Formula & Space group & Functional & Result \\
\hline
La$_{8}$CoRh$_{2}$Ir & #10 & DFT (r2SCAN) & lanthanum 5d occupation number per atom 2.1; centroid of the occupied La 5d PDOS (E$_{F}$ = 0) -1.86 eV; lanthanum 4f occupation number per atom 0.2; centroid of the occupied La 4f PDOS (E$_{F}$ = 0) -2.04 eV; cobalt 3d occupation number per atom 8.0; centroid of the occupied Co 3d PDOS (E$_{F}$ = 0) -1.72 eV \\
Ti$_{2}$Co$_{3}$Ga$_{2}$ & #166 & DFT (r2SCAN) & gallium 4p occupation number per atom 2.4; centroid of the occupied Ga 4p PDOS (E$_{F}$ = 0) -3.61 eV \\
WCoRu$_{2}$ & #123 & DFT (r2SCAN) & tungsten 5d occupation number per atom 4.8; centroid of the occupied W 5d PDOS (E$_{F}$ = 0) -3.49 eV; cobalt 3d occupation number per atom 7.8; centroid of the occupied Co 3d PDOS (E$_{F}$ = 0) -2.15 eV; ruthenium 4d occupation number per atom 7.2; centroid of the occupied Ru 4d PDOS (E$_{F}$ = 0) -3.14 eV \\
FeNb4S8 & P63/mmc & DFT (r2SCAN) & iron 3d occupation number per atom 6.2; centroid of the occupied Fe 3d PDOS (E$_{F}$ = 0) -4.31 eV; niobium 4d occupation number per atom 4.1; sulfur 3p occupation number per atom 4.5; centroid of the occupied S 3p PDOS (E$_{F}$ = 0) -3.73 eV \\
La3RuIn & P63/mmc & DFT (r2SCAN) & lanthanum 5d occupation number per atom 2.1; centroid of the occupied La 5d PDOS (E$_{F}$ = 0) -1.64 eV; lanthanum 4f occupation number per atom 0.2; centroid of the occupied La 4f PDOS (E$_{F}$ = 0) -1.37 eV; ruthenium 4d occupation number per atom 7.3; centroid of the occupied Ru 4d PDOS (E$_{F}$ = 0) -2.20 eV \\
CuScOS & P2221 & DFT (r2SCAN) & sulfur 3p occupation number per atom 4.9; VBM-referenced center of mass of the occupied S 3p partial DOS -3.02 eV \\
Y$_{7}$Mg & #225 & DFT (r2SCAN) & yttrium 4d occupation number per atom 2.1; centroid of the occupied Y 4d PDOS (E$_{F}$ = 0) -0.86 eV \\
AgAu3ZnGa & P21/m & DFT (r2SCAN) & silver 4d occupation number per atom 9.8; centroid of the occupied Ag 4d PDOS (E$_{F}$ = 0) -5.12 eV; gold 5d occupation number per atom 9.7; centroid of the occupied Au 5d PDOS (E$_{F}$ = 0) -4.81 eV; zinc 3d occupation number per atom 10; centroid of the occupied Zn 3d PDOS (E$_{F}$ = 0) -7.70 eV \\
TiWAs$_{4}$ & #8 & DFT (r2SCAN) & arsenic 4p occupation number per atom 3.5; centroid of the occupied As 4p PDOS (E$_{F}$ = 0) -3.73 eV \\
SrMg$_{2}$BiSb & #156 & r2SCAN+rVV10 & bismuth 6s occupation number per atom 1.8; VBM-referenced center of mass of the occupied Bi 6s partial DOS -10.43 eV; bismuth 6p occupation number per atom 5.0; VBM-referenced center of mass of the occupied Bi 6p partial DOS -1.80 eV; antimony 5s occupation number per atom 1.8; VBM-referenced center of mass of the occupied Sb 5s partial DOS -8.95 eV \\
PbInSnBr5 & C2/c & r2SCAN+rVV10 & tin 5s occupation number per atom 1.9; VBM-referenced center of mass of the occupied Sn 5s partial DOS -5.07 eV; tin 5p occupation number per atom 1.5; bromine 4p occupation number per atom 5.4; VBM-referenced center of mass of the occupied Br 4p partial DOS -2.30 eV \\
NbPdAl & I4mm & DFT (r2SCAN) & niobium 4d occupation number per atom 4.3; centroid of the occupied Nb 4d PDOS (E$_{F}$ = 0) -2.23 eV; palladium 4d occupation number per atom 9.3; centroid of the occupied Pd 4d PDOS (E$_{F}$ = 0) -4.02 eV; aluminum 3p occupation number per atom 2.2; centroid of the occupied Al 3p PDOS (E$_{F}$ = 0) -3.84 eV \\
Li$_{4}$PdPuO$_{6}$ & #5 & r2SCAN+U & palladium 4d occupation number per atom 8.0; VBM-referenced center of mass of the occupied Pd 4d partial DOS -4.51 eV; plutonium 6d occupation number per atom 1.5; VBM-referenced center of mass of the occupied Pu 6d partial DOS -4.22 eV; plutonium 5f occupation number per atom 4.9; VBM-referenced center of mass of the occupied Pu 5f partial DOS -1.04 eV \\
Sr$_{4}$N$_{2}$Cl$_{5}$ & #71 & r2SCAN+rVV10 & nitrogen 2p occupation number per atom 4.0; VBM-referenced center of mass of the occupied N 2p partial DOS -4.32 eV; chlorine 3p occupation number per atom 5.7; VBM-referenced center of mass of the occupied Cl 3p partial DOS -5.03 eV \\
Sr$_{2}$ScIr$_{4}$Ge$_{3}$ & #115 & DFT (r2SCAN) & germanium 4p occupation number per atom 3.0; centroid of the occupied Ge 4p PDOS (E$_{F}$ = 0) -3.86 eV \\
MgZnGa3 & P21/m & DFT (r2SCAN) & zinc 3d occupation number per atom 9.9; centroid of the occupied Zn 3d PDOS (E$_{F}$ = 0) -7.90 eV; gallium 4s occupation number per atom 1.3; centroid of the occupied Ga 4s PDOS (E$_{F}$ = 0) -6.14 eV; gallium 4p occupation number per atom 2.4; centroid of the occupied Ga 4p PDOS (E$_{F}$ = 0) -3.90 eV \\
Y$_{4}$SiSe$_{3}$ & #221 & DFT (r2SCAN) & yttrium 4d occupation number per atom 2.1; silicon 3p occupation number per atom 3.3; centroid of the occupied Si 3p PDOS (E$_{F}$ = 0) -2.01 eV; selenium 4p occupation number per atom 4.6; centroid of the occupied Se 4p PDOS (E$_{F}$ = 0) -5.03 eV \\
KTlBeF$_{6}$ & #11 & DFT (r2SCAN) & fluorine 2p occupation number per atom 5.6; VBM-referenced center of mass of the occupied F 2p partial DOS -1.28 eV \\
Zr$_{3}$SnO$_{8}$ & #121 & DFT (r2SCAN) & oxygen 2p occupation number per atom 4.9; VBM-referenced center of mass of the occupied O 2p partial DOS -2.10 eV \\
Ti$_{3}$GeN$_{2}$ & #194 & DFT (r2SCAN) & nitrogen 2p occupation number per atom 4.2; centroid of the occupied N 2p PDOS (E$_{F}$ = 0) -5.61 eV \\
Ce$_{2}$O(CN$_{2}$)$_{2}$ & #15 & DFT (r2SCAN) & cerium 5d occupation number per atom 1.2; VBM-referenced center of mass of the occupied Ce 5d partial DOS -5.36 eV; cerium 4f occupation number per atom 1.2; VBM-referenced center of mass of the occupied Ce 4f partial DOS -0.37 eV; carbon 2p occupation number per atom 1.9; VBM-referenced center of mass of the occupied C 2p partial DOS -7.08 eV \\
MgZrAgIn & #47 & DFT (r2SCAN) & zirconium 4d occupation number per atom 3.3; centroid of the occupied Zr 4d PDOS (E$_{F}$ = 0) -1.43 eV; silver 4d occupation number per atom 9.8; centroid of the occupied Ag 4d PDOS (E$_{F}$ = 0) -4.90 eV; indium 5s occupation number per atom 1.3; centroid of the occupied In 5s PDOS (E$_{F}$ = 0) -5.68 eV \\
sodium yttrium borohydride (NaY(BH$_{4}$)$_{4}$) & #63 & DFT (r2SCAN) & yttrium 4d occupation number per atom 1.6; VBM-referenced center of mass of the occupied Y 4d partial DOS -1.83 eV; boron 2p occupation number per atom 2.7; VBM-referenced center of mass of the occupied B 2p partial DOS -0.89 eV; hydrogen 1s occupation number per atom 0.9; VBM-referenced center of mass of the occupied H 1s partial DOS -2.04 eV \\
Sr2Ir2AlSi & P4mm & DFT (r2SCAN) & iridium 5d occupation number per atom 8.3; centroid of the occupied Ir 5d PDOS (E$_{F}$ = 0) -3.25 eV; aluminum 3p occupation number per atom 2.5; centroid of the occupied Al 3p PDOS (E$_{F}$ = 0) -2.66 eV; silicon 3p occupation number per atom 3.1; centroid of the occupied Si 3p PDOS (E$_{F}$ = 0) -3.60 eV \\
RbSc(SeO$_{4}$)$_{2}$ & #147 & DFT (r2SCAN) & oxygen 2p occupation number per atom 4.9; VBM-referenced center of mass of the occupied O 2p partial DOS -1.92 eV \\
RhAsS & #31 & DFT (r2SCAN) & rhodium 4d occupation number per atom 8.1; VBM-referenced center of mass of the occupied Rh 4d partial DOS -3.15 eV; arsenic 4s occupation number per atom 1.6; VBM-referenced center of mass of the occupied As 4s partial DOS -11.41 eV; arsenic 4p occupation number per atom 3.2; VBM-referenced center of mass of the occupied As 4p partial DOS -4.04 eV \\
AgSn$_{4}$Se$_{5}$ & #87 & r2SCAN+rVV10 & silver 4d occupation number per atom 9.9; centroid of the occupied Ag 4d PDOS (E$_{F}$ = 0) -3.73 eV; tin 5s occupation number per atom 1.8; centroid of the occupied Sn 5s PDOS (E$_{F}$ = 0) -6.10 eV; tin 5p occupation number per atom 1.8; selenium 4p occupation number per atom 4.5 \\
Ba$_{3}$SrSb$_{2}$O$_{9}$ & #2 & DFT (r2SCAN) & barium 5p occupation number per atom 5.9; VBM-referenced center of mass of the occupied Ba 5p partial DOS -10.63 eV; antimony 5s occupation number per atom 0.7; VBM-referenced center of mass of the occupied Sb 5s partial DOS -6.97 eV; antimony 5p occupation number per atom 1.1; VBM-referenced center of mass of the occupied Sb 5p partial DOS -3.65 eV \\
Ti$_{6}$Ga$_{2}$C & #189 & DFT (r2SCAN) & titanium 3d occupation number per atom 2.9; centroid of the occupied Ti 3d PDOS (E$_{F}$ = 0) -1.41 eV; gallium 4s occupation number per atom 1.2; centroid of the occupied Ga 4s PDOS (E$_{F}$ = 0) -6.68 eV; gallium 4p occupation number per atom 2.6; centroid of the occupied Ga 4p PDOS (E$_{F}$ = 0) -2.31 eV \\
C$_{8}$H$_{10}$N$_{4}$O$_{2}$ & #14 & r2SCAN+rVV10 & carbon 2p occupation number per atom 2.6; VBM-referenced center of mass of the occupied C 2p partial DOS -5.21 eV; hydrogen 1s occupation number per atom 0.5; VBM-referenced center of mass of the occupied H 1s partial DOS -6.97 eV; oxygen 2p occupation number per atom 4.5; VBM-referenced center of mass of the occupied O 2p partial DOS -4.78 eV \\
NaMgRuCl$_{6}$ & #163 & DFT (r2SCAN) & ruthenium 4d occupation number per atom 6.5; VBM-referenced center of mass of the occupied Ru 4d partial DOS -2.31 eV; chlorine 3p occupation number per atom 5.5; VBM-referenced center of mass of the occupied Cl 3p partial DOS -3.33 eV \\
Sc3PdSn3 & C2/m & DFT (r2SCAN) & tin 5p occupation number per atom 3.1; centroid of the occupied Sn 5p PDOS (E$_{F}$ = 0) -2.77 eV \\